DLPNO-CCSD(T)/CBS//B3LYP-D4 plus ωB97M-V/SMD solvation gives Ge-H bond oxidation by H₂O₂ in water (SiGe cluster model GeH(SiH₃)F-H) (3 extra explicit H2O, [etchant] = 1 M, multistep oxidation pathway) (remark: this method missed its lab check; in ωB97M-V/SMD it lies below a neighboring minimum, so is no barrier from that side) a Gibbs energy of the first transition state relative to the separated reactants (Ge-O forms and 2 H transfers, 25 °C) of 83.7 kJ/mol.
r2SCAN+rVV10 predicts that a 180° domain wall on the (010) plane of Pca2_1 ZrO₂ (with the tetragonal pattern reversed and the polar layers shifted by half a cell) (remark: not checked against measurements) has a computed band gap (of a single domain, on the supercell's k-mesh) of 4.41 eV, a computed band gap (with the walls, on the supercell's k-mesh) of 3.91 eV, a valence band edge relative to a single domain's of 0.37 eV and a conduction band edge relative to a single domain's of -0.12 eV.
B2GP-PLYP-D3(BJ)//ωB97X-D3(BJ) predicts that gas-phase dissociative attachment (e + IrO₂(OH) → OH + IrO₂⁻) (remark: not checked against measurements) has a thermochemical threshold energy at 0 K of 0.20 eV.
PBEsol (partly with r2SCAN force constants) + T-matrix and Boltzmann transport gives a substitutional erbium impurity at the indium site in bixbyite indium(III) oxide (C2-symmetric In site, neutral, 1e20 defects/cm³) (remark: the same calculation in r2SCAN missed its lab check) a mean phonon-defect scattering rate from the force-constant change alone (0.5 THz) of 0.0019 ns⁻¹, a mean phonon-defect scattering rate from the force-constant change alone (1 THz) of 0.031 ns⁻¹, a mean phonon-defect scattering rate from the force-constant change alone (1.5 THz) of 0.16 ns⁻¹, a mean phonon-defect scattering rate from the force-constant change alone (2 THz) of 0.62 ns⁻¹, a mean phonon-defect scattering rate from the force-constant change alone (3 THz) of 3.9 ns⁻¹ and a mean phonon-defect scattering rate from the force-constant change alone (4 THz) of 4.0 ns⁻¹.
ωB97M-V//ωB97X-D3(BJ) gives the reaction Co(SiH₃)⁺(g) → Co⁺(g) + SiH₃(g) (remark: not checked against measurements) a dissociation energy at 0 K of 2.22 eV.
r2SCAN ΔSCF on r2SCAN+rVV10 geometries gives an O atom (bonded to C) of intact adsorbed CO on bare Ir(111) (coverage 0.98 per nm²) (remark: not checked against measurements) a core-level O 1s binding-energy shift (relative to O bonded to C in gaseous CO, after adding the adsorbate-free surface's work function) of -5.01 eV, an initial-state part of the O 1s shift (relative to O bonded to C in gaseous CO, after adding the adsorbate-free surface's work function) of -0.34 eV and a final-state (screening) part of the O 1s shift (relative to O bonded to C in gaseous CO, after adding the adsorbate-free surface's work function) of -4.67 eV.
r2SCAN ΔSCF on r2SCAN+rVV10 geometries predicts that a surface As atom (bonded to 3 Ga, and to Mo of the adsorbate; 0.3 Å below the adsorbate-free surface's top heavy atom) beside the adsorbed product of the step MoO2Cl2 → MoO2Cl* + Cl* on bare, unpassivated (110) GaAs (0.74 nm⁻² coverage) (remark: its lab check passed, but had no case like this; its calibration, in a metal, may not carry over; the product may have lower forms) has a core-level As 3d5/2 binding energy (from the vacuum level of the adsorbate-free surface, calibrated to one measured line) of 46.21 eV.
r2SCAN+rVV10 gives a C atom (in CH3S; bonded to 3 H and S) of reacted MeSH (split into CH3S (on Ru) and H (on Ru)) on bare, unpassivated (110) RuAl (1.00 nm⁻² coverage) (remark: other products may be lower) a bond length C-H of 1.09 Å, a bond length C-S of 1.83 Å and a height above the adsorbate-free surface's top heavy atom of 3.1 Å.
transition-state theory on RPBE//r2SCAN+rVV10 gives the etch step (*O)(*Si)(*SiCl)SiCl + HCl(g) → (*O)(*SiCl)SiCl2 + *SiH (HCl breaking the Si-Si back bond; O inserted in one of its back bonds) on dimerized Si(100)-(2×1) with one terminal Si-Cl bond per dimer atom (1.18 nm² surface cell) (remark: r2SCAN+rVV10 missed its lab check on barriers; a lower path may exist) a log10 of the rate of crossing the barrier in s⁻¹ (from the gas at 1 Torr, per free site, 25 °C) of -36.7, a log10 of the rate of crossing the barrier in s⁻¹ (from the gas at 1 Torr, per free site, 250 °C) of -19.5 and a log10 of the rate of crossing the barrier in s⁻¹ (from the gas at 1 Torr, per free site, 600 °C) of -10.3.
harmonic transition-state theory on r2SCAN+rVV10//rev-vdW-DF2 gives the reaction cyclo[CH2CHCHCHCHCH]* → C6H6* + H* on Si-terminated Mo3Si(110) (remark: the same calculation in rev-vdW-DF2 missed its lab check on barriers) a log10 of the forward rate constant in s⁻¹ (200 °C) of 2.0, a log10 of the forward rate constant in s⁻¹ (300 °C) of 4.3, a log10 of the forward rate constant in s⁻¹ (400 °C) of 5.9 and a log10 of the backward rate constant in s⁻¹ (300 °C, per site at unit coverages) of 5.0.
r2SCAN+rVV10//rev-vdW-DF2 predicts that Rh adatoms on a Rh(211) slab (surface cell area 1.07 nm²) (remark: not checked against measurements; the slab's lower magnetic state isn't used) has a mean formation energy per adsorbate (0.9 per nm², against Rh(s)) of 0.39 eV, a mean formation energy per adsorbate (5.6 per nm², against Rh(s)) of 0.02 eV, a mean formation energy per adsorbate (11.2 per nm², against Rh(s)) of 0.02 eV and a mean formation energy per adsorbate (16.9 per nm², against Rh(s)) of 0.02 eV.
LAK + defect scattering theory predicts that interstitial O in CaSi [Cmcm] (remark: not checked against measurements) has a residual resistivity in the dilute limit (averaged over directions) of 33.8 μΩ cm per at.%.
LC-ωPBE-D3(BJ)/SMD//B3LYP-D4 with no outer waters and a literature proton hydration energy gives the aqueous half-reaction [RuO4]⁻ + H2O + e⁻ ⇌ [RuO3(OH)2]²⁻ (remark: the same calculation in ωB97M-V/SMD missed its lab check; the method's mean absolute error on like measurements is 0.44 V) a standard reduction potential vs SHE of 0.51 V.
HSE predicts that interstitial Ta (Taᵢ) in monoclinic HfO₂ (total magnetization (μB): 1 for q = +4, 0 for q = +3) (remark: the spin is unsure; an unsure charge correction) has a mass-weighted displacement ΔQ between the charge states (+4/+3) of 1.85 amu^½ Å and a largest displacement of an atom between the charge states (+4/+3) of 0.09 Å.
r2SCAN+rVV10//rev-vdW-DF2 gives CH₃CH(ads) → CH₃(ads) + CH(ads) on ε-TaN(101̄1) (N termination) (remark: the same calculation in rev-vdW-DF2 missed its lab check) an activation barrier from the adsorbed reactant of 0.64 eV.
PBE0-D3(BJ)//ωB97X-D3(BJ) gives gas-phase TaCl₄(NC₄H₈) fragmentation yielding TaCl₄ and NC₄H₈ (ligand: pyrrolidino) (remark: not checked against measurements) a bond dissociation energy at 0 K of 3.25 eV.
r2SCAN+rVV10 predicts that polar orthorhombic (Pca21) ZrO2 with La on 12.5% of the cation sites and compensating vacancies on 3.12% of the O sites, with the dopants filling adjacent cation planes in turn, normal to the polar phase's b axis (stress-free, Zr28La4O62 cell, single domain, axis 1 the long one and 3 along the polarization as counted from fluorite) (remark: not checked against measurements; linear only in small strains) has an elastic constant C44 of 77 GPa, an elastic constant C55 of 60 GPa and an elastic constant C66 of 82 GPa.
r²SCAN gives the asymmetric 40.5° grain boundary (5 -14 3)/(-5 -13 6) (Σ23) in L12 Al3Sc an excess volume per area of 0.44 Å, a shortest Al-Al distance of 2.50 Å, a shortest Al-Sc distance of 2.67 Å and a shortest Sc-Sc distance of 3.09 Å.
scalar-relativistic Hartree-Fock predicts that the Na + Pt system (two neutral atoms in free space) (lowest-energy state found, with respect to the isolated atoms) (remark: not checked against measurements) has an interaction energy (0.6 Å apart) of 704.2 eV, an interaction energy (0.7 Å apart) of 412.6 eV and an interaction energy (0.8 Å apart) of 254.6 eV.
PBE0-D3(BJ)//ωB97X-D3(BJ) gives the gas-phase ion-pair formation e⁻ + Te(OMe)2 → Te(OMe)⁻ + OCH3⁺ (rearranged) + e⁻ (remark: not checked against measurements) a thermochemical threshold energy at 0 K of 7.73 eV.
transition-state theory on ωB97M(2)//ωB97M-V predicts that the gas-phase reaction VBr4 + NH3 → VBr3(NH2) + HBr (remark: not checked against measurements; the barrier from the reactants' complex may be much higher) has a log10 of the rate per molecule in s⁻¹ under 100 Pa of the co-reactant (200 °C) of -6.4, a log10 of the rate per molecule in s⁻¹ under 100 Pa of the co-reactant (300 °C) of -4.8 and a log10 of the rate per molecule in s⁻¹ under 100 Pa of the co-reactant (400 °C) of -3.6.
scalar-relativistic CCSD(T) gives the Br + Pd system (two neutral atoms in free space) (head-on impact, CM-frame energies, lowest electronic state obtained) (remark: not checked against measurements) a distance of closest approach (at 1000 eV) of 0.649 Å.
rev-vdW-DF2 predicts that RhCl₂ on Si-terminated MnP-type RhSi(011), axes b < a < c (remark: this method missed its lab check; some starts fell apart, so it may be short-lived) has a formation energy (against Rh(s), HCl(g) and H2(g)) of -1.64 eV.
PBEsol ΔSCF on r2SCAN+rVV10 geometries gives a Si atom (bonded to 3 H and Cl, and to Si of the surface) of intact adsorbed SiH3Cl on NiSi(010) (clean surface, Pnma indexing, b = shortest axis) (0.89 nm⁻² coverage) (remark: not checked against measurements; the thin slab distorts; the surface is metastable, as it has a lower form; partly dissociated, with a bond stretched by over 18%; at best metastable, as a reacted form is lower) a core-level Si 2p3/2 binding-energy shift (relative to Si bonded to 3 H and Cl in gaseous SiH3Cl, after adding the adsorbate-free surface's work function) of -3.09 eV.
optB88-vdW//rev-vdW-DF2 predicts that C2H4 adsorbed on Si-terminated CoSi2(111) (remark: the same calculation in rev-vdW-DF2 missed its lab check on binding energies) has a harmonic free energy of adsorption at 10 Pa (200 °C) of 0.63 eV, a harmonic free energy of adsorption at 10 Pa (300 °C) of 0.88 eV and a harmonic free energy of adsorption at 10 Pa (400 °C) of 1.13 eV.
HISS gives oxygen interstitial (O_i) in amorphous In-Zn oxide with In:Zn = 1:2 (site whose q = 0 relaxed structure is a peroxide, In–O distances 2.23 and 2.32 Å to one O and 2.19, 2.29 and 2.41 Å to its partner) (remark: a learned potential made the glass; not checked against measurements, and a related check on crystals missed; a single hole may be bound too weakly; one site in one model) an effective correlation energy U of -0.80 eV.
GGA-PBEsol gives non-polar orthorhombic (Pbcn) Hf0.5Zr0.5O2 with Sc on 12.5% of the cation sites and Ta on 12.5% of the cation sites (stress-free, one quasi-random Hf12Zr12Sc4Ta4O64 cell) (remark: not checked against measurements) a computed band gap (counting any defect levels) of 4.11 eV.
r2SCAN+rVV10//rev-vdW-DF2 predicts that cyclopentadienyl on the Mo(110) surface (surface cell area 1.75 nm²) (remark: not checked against measurements) has a mean formation energy per adsorbate (4.0 per nm², against CH4(g) and H2(g)) of 4.68 eV.
HSE06 on r2SCAN geometries predicts that an O atom (bonded to 3 In and 1 Zn; 3.47 Å from the defect) at interstitial H (charge +1; as a hydroxyl; nearest metals In at 2.3 Å, In at 2.5 Å, In at 2.6 Å, Ga at 2.6 Å and In at 3.2 Å) in a-InGaZnO (In:Ga:Zn = 5:1:3) (remark: such values missed their lab check; a learned potential made the glass; the sign means little, as η is near 1) has a quadrupole coupling C_Q of ¹⁷O of 1.73 MHz.
scalar-relativistic r2SCAN gives the V + Cu system (two neutral atoms in free space) (lowest electronic state identified) an energy of the next electron configuration found above the lowest (0.2 Å apart) of 0.45 eV, an energy of the next electron configuration found above the lowest (0.3 Å apart) of 0.62 eV, an energy of the next electron configuration found above the lowest (0.4 Å apart) of 0.18 eV, an energy of the next electron configuration found above the lowest (0.5 Å apart) of 0.08 eV, an energy of the next electron configuration found above the lowest (0.6 Å apart) of 0.91 eV and an energy of the next electron configuration found above the lowest (0.9 Å apart) of 0.84 eV.
B2GP-PLYP-D3(BJ)//ωB97X-D3(BJ) gives the dipolar dissociation (DD) channel e⁻ + CrOF₂ → F⁻ + [CrOF]⁺ + e⁻ (gas phase) (remark: not checked against measurements; spin-contaminated) a thermochemical threshold energy at 0 K of 11.13 eV.
r2SCAN-D4//ωB97X-D3(BJ) predicts that the gas-phase dissociative electron attachment e⁻ + MoEtCl → MoCl⁻ + C2H5 (remark: not checked against measurements; a ground state's spin is unsure) has a thermochemical threshold energy at 0 K of 1.20 eV.